Crystal, Space group, Case, Method, Remark, Formation energy E_f [eV]
NaO, P-62m, "neutral O vacancy (site 1 of 2), 36-atom cell, Na-rich", PBE, -, -1.00
InSb3Se3Te3, P1, "neutral tellurium vacancy (next to 2 In and 1 Sb), 30-atom cell, from the pure elements", r²SCAN+D3(BJ), doubtful: it includes the strain energy of another functional's geometry, 1.29
WMoS3Se, P3m1, "neutral S vacancy (site 6 of 6), 36-atom cell, from the pure elements", PET-OMat-S+D3(BJ) (machine-learned potential), -, 3.66
Ti-Nb-Ru-Al compound TiNbRu4Al2, R-3m, "neutral ruthenium-on-titanium antisite, 32-atom cell, from the pure elements", PBE, doubtful: it includes the strain energy of another functional's geometry, 2.51
CGe3Si2, P3m1, "neutral oxygen interstitial defect, 24-atom cell, from the pure elements", MACE-MPA-0 (machine-learned potential), -, -2.85
Cd2SeTe, P-4m2, "neutral cadmium vacancy, 32-atom cell, from the pure elements", PET-OMat-S (machine-learned potential), -, 2.53
C3GeSi4, Amm2, "neutral germanium self-interstitial, 48-atom cell, from the pure elements", r²SCAN, -, 4.94
WMoSe4, P-6m2, "neutral W-on-Mo antisite, 24-atom cell, from the pure elements", PET-OMat-S (machine-learned potential), doubtful: it includes the strain energy of another functional's geometry, 0.41
FeB-type HfSi, Pnma, "neutral O interstitial, 32-atom cell, Si-rich", SevenNet-0 (machine-learned potential), -, -2.40
Al2AsGa4P5, Pmm2, "neutral phosphorus vacancy (site 1 of 5), 48-atom cell, from the pure elements", PBEsol, -, 3.48
zirconium titanium hydride ZrTiH2, Pmmm, "neutral zirconium vacancy, 32-atom cell, from the pure elements", PBE, -, 2.28
Ge2SiSn, R3m, "neutral germanium vacancy (next to 1 Si and 3 Sn), 28-atom cell, from the pure elements", PBE, -, 1.29
orthorhombic PdSe2, Pbca, "neutral selenium vacancy, 24-atom cell, Se-rich", rVV10, -, 1.12
C2Hf3N2Ti, R3m, "neutral hafnium vacancy (site 3 of 3), 32-atom cell, from the pure elements", LDA, doubtful: it includes the strain energy of another functional's geometry, 6.20
tungsten molybdenum oxide WMoO6, P4/nmm, "neutral oxygen vacancy (next to 1 Mo), 32-atom cell, from the pure elements", PBEsol, -, 2.31
c-Hf3N4, -, "neutral nitrogen self-interstitial, 28-atom cell, N-rich", r²SCAN, doubtful, 4.25